Calculated properties

According to DFT-r2SCAN, BaPaF$_7$ [P2$_1$/m, no. 11] has a net magnetic moment of 0.00 μB per atom.
According to DFT-r2SCAN, double perovskite Ba$_2$ScSbO$_6$ has a formation energy of -2.96 eV per atom.
According to r2SCAN+rVV10, Cs$_2$Cu(SH)S(0 0 1) [C2/m, no. 12] has a surface energy of 0.27 J/m².
At the DFT-PBEsol level, InP on Ga3InAs4 at +0.25% strain, cation first, with Si–Si pairs shows a size of the barrier's strain of 1.65 %.
At the r2SCAN+rVV10 level, Hg$_2$CrO$_4$ [P2/c, no. 13] shows a formation energy of -1.21 eV per atom.
At the DFT-r2SCAN level, NiGe2 [Cmce] shows a formation energy of -0.09 eV per atom.
According to DFT-r2SCAN, Y$_2$Ta$_2$O$_7$Cl$_2$ [C2/m, no. 12] has a volume of 14.1 Å³ per atom.
According to r2SCAN+rVV10, a neutral Se vacancy in Ag3NbSe4 [P-43m] has a change of the net moment by a vacancy of 0.00 μB.
At the DFT-r2SCAN level, calcite-type GaBO$_3$ [R$\bar{3}$c, no. 167] shows a hole self-trapping energy of 0.70 eV and a depth of the self-trapped hole's level of 1.94 eV.
According to VASP (PBEsol with hybrid band edges), MoTe2, doped with 10^15.8 cm⁻³ As, grown at 800 °C with anion share 0.4 (remark: an upper limit) has a log10 of the compensating charge per cm³ of 12.
At the r2SCAN with spin-orbit coupling level, GeO [P21/c] shows a band gap by r2SCAN with spin-orbit coupling of 2.06 eV.
At the DFT-r2SCAN level, CsWO$_3$(OH) [P2$_1$, no. 4] shows a net magnetic moment of 0.00 μB per atom.
According to DFT-r2SCAN, PbMg(CO$_3$)$_2$ [R$\bar{3}$, no. 148] has a net magnetic moment of 0.00 μB per atom.
At the DFT-r2SCAN level, Na3CH2Cl3 [Cmme] shows a formation energy of -1.45 eV per atom.
According to optB86b-vdW, ThTeSe$_4$ [Cmc2$_1$, no. 36] has a formation energy of -0.79 eV per atom.
At the HSE06 with PBE spin-orbit shift and PBE potential alignment level, MgZn3Se3Te on Ga2In2PAs3 at +0.45% strain, cation first (remark: positive if it keeps its carrier in the second material) shows a valence band offset of 1.18 eV and a conduction band offset of 0.108 eV.